compound; system; functional; remark; polymorph energy of the bulk from which the slab was cut, measured from the monoclinic (P21/c) bulk [meV per cation]
a free-standing (101) film of 5 cation layers cut from polar orthorhombic (Pca21) ZrO2; polar axis c, bare, faces named by its polarization as cut; one-shot HSE06 on r2SCAN+rVV10 orbitals and geometries; not checked against measurements; 62.4
a free-standing (111) film of 5 cation layers cut from polar orthorhombic (Pca21) Hf0.5Zr0.5O2; polar axis c, Hf and Zr in alternate planes, with 2 × (O replaced by NH) on each face per 45 Å² cell; r2SCAN on r2SCAN+rVV10 geometries; not checked against measurements; 54.6
slab model of the cubic HfO2 (110) surface (Fm-3m, free-standing, 5 cation layers); pristine surface, fixed symmetry; PBEsol on r2SCAN+rVV10 geometries; not checked against measurements; 203.4